[optB88-vdW//r2SCAN+rVV10] aminated monoclinic HfO2(001), with 3.8 bridging NH2 and 3.8 bridging OH per nm², bis(ethylcyclopentadienyl)ruthenium adsorbed, 1.06 nm² cell (remark: not checked against measurements; crowded by its periodic images; the slab has a lower form): adsorption energy of the intact molecule, negative when bound = -1.12 eV